DFT results

[BEEF-vdW on rev-vdW-DF2 geometries] pristine Cu(111), ordered monolayer of the carboxylic acid C9H18O2 (R-COOH → RCOO* + ½ H2, R = octyl), 5.21 molecules/nm², 2 per cell (remark: this kind of calculation missed its lab check; such changes were mostly too negative): work function difference (coated minus uncoated) = -0.87 eV
[BEEF-vdW on rev-vdW-DF2 geometries] bare (-111) surface of the monoclinic polymorph of HfO2, ordered monolayer of the thiol C6H5F9S (R-SH → RS* + H*, R = 1H,1H,2H,2H-perfluorohexyl, H* on a surface anion), 2.29 molecules/nm², 1 per cell (remark: this kind of calculation missed its lab check; such changes were mostly too negative): work function shift ΔΦ on coating (vacuum-level step, excluding band bending) = -0.46 eV
[BEEF-vdW on rev-vdW-DF2 geometries] bare α-Al2O3(0001), ordered monolayer of the alcohol C4H10O (R-OH → RO* + H*, R = butyl, H* on a surface anion), 3.41 molecules per nm², 2 per cell (remark: this kind of calculation missed its lab check; such changes were mostly too negative; protons moved, so the layer isn't quite the equation's product; a surface atom has sunk, which raises the work function, and another form may be as low): work function shift ΔΦ on coating (vacuum-level step, excluding band bending) = -0.29 eV
[rev-vdW-DF2] bare Mo(110), ordered monolayer of the thiol C2H6S (R-SH → RS* + ½ H2, R = ethyl), 4.77 molecules per nm², 1 per cell (remark: this kind of calculation missed its lab check; such changes were mostly too negative): work function difference (coated minus uncoated) = -2.09 eV
[rev-vdW-DF2] bare W(110), ordered monolayer of the phosphonic acid C12H27O3P (R-PO(OH)2 → RPO3H* + ½ H2, R = dodecyl), 3.54 molecules per nm², 1 per cell (remark: this kind of calculation missed its lab check; such changes were mostly too negative): work function difference (coated minus uncoated) = -2.14 eV
[r²SCAN+rVV10 on rev-vdW-DF2 geometries] pristine anatase TiO2(101), ordered monolayer of the thiol C12H26S (R-SH → RS* + H*, R = dodecyl, H* on a surface anion), 2.58 molecules/nm², 1 per cell (remark: this kind of calculation missed its lab check; such changes were mostly too negative; protons moved, so the layer isn't quite the equation's product): work function shift ΔΦ on coating (vacuum-level step, excluding band bending) = -1.27 eV